First-principles data

Q: What does GW (G0W0 from r2SCAN) give for ZnBa2O2Cl2 (C2/m, no. 12)?
A: The theoretical widest gap near the Fermi level is 5.881 eV and the theoretical gap between filled and empty levels is 5.881 eV.

Q: What does LAK give for In on the Zn site (site 3 of 3) in zinc molybdenum oxide Zn3Mo2O9 (P21/m, no. 11) (1 in 6)?
A: The theoretical widest gap near the Fermi level is 3.112 eV and the theoretical gap between filled and empty levels is 0.000 eV.

Q: What does hybrid DFT (HSE06) give for Se on the S site (next to 1 Ag, 2 Y and 1 Zr) in yttrium silver zirconium sulfide YAgZrS4 (Imma, no. 74) (1 in 16)?
A: The theoretical widest gap near the Fermi level is 1.438 eV and the theoretical gap between filled and empty levels is 1.438 eV.

Q: What does hybrid DFT (HSE06) give for Y on the Ba site in barium lanthanum fluoride BaLaF5 (C2/c, no. 15) (1 in 6)?
A: The theoretical widest gap near the Fermi level is 8.411 eV, the theoretical gap between filled and empty levels is 0.300 eV, the net spin moment of the cell is 1 μB and the largest spin moment on one atom is 0.092 μB.

Q: What does DFT (LDA) give for Sb substituting for Se in H2VSeO5 (P-1) (1 in 4)?
A: The theoretical widest gap near the Fermi level is 1.684 eV and the theoretical gap between filled and empty levels is 0.000 eV.

Q: What does HSE06+D3(BJ) give for P on the S site (site 2 of 2) in GaIn5Se4S2 (P3m1, no. 156) (1 in 6)?
A: The theoretical widest gap near the Fermi level is 0.608 eV, the theoretical gap between filled and empty levels is 0.094 eV, the net spin moment of the cell is 1 μB and the largest spin moment on one atom is 0.354 μB.

Task: estimate the DFT (r2SCAN) result for Bi on the Ag site in silver(III) oxide (Ag2O3) (Fdd2, no. 43) (1 in 12).
Answer: theoretical widest gap near the Fermi level 0.376 eV and theoretical gap between filled and empty levels 0.000 eV

Task: estimate the RS-DDH result for Hf on the Ta site in indium tantalate (InTaO4) (C2/m, no. 12) (1 in 6) (remark: doubtful).
Answer: theoretical widest gap near the Fermi level 3.036 eV

Task: estimate the DFT (r2SCAN) result for the magnesium mercury zinc telluride Mg3HgZn4Te8 (P3m1, no. 156).
Answer: theoretical widest gap near the Fermi level 1.059 eV and theoretical gap between filled and empty levels 1.059 eV

Task: estimate the DSH result for Cl on the O site (site 1 of 3) in yttrium gallium oxide YGaO3 (C2/c, no. 15) (1 in 24).
Answer: theoretical widest gap near the Fermi level 3.520 eV, theoretical gap between filled and empty levels 2.313 eV, net spin moment of the cell 1 μB and largest spin moment on one atom 0.076 μB

Task: estimate the r2SCAN+SOC result for the yttrium scandium nitride YScN2 (Pmmm, no. 47).
Answer: theoretical widest gap near the Fermi level 0.437 eV and theoretical gap between filled and empty levels 0.437 eV

Task: estimate the hybrid DFT (HSE06) result for Cd4Hg3S6Se (Cm).
Answer: theoretical widest gap near the Fermi level 1.122 eV and theoretical gap between filled and empty levels 1.122 eV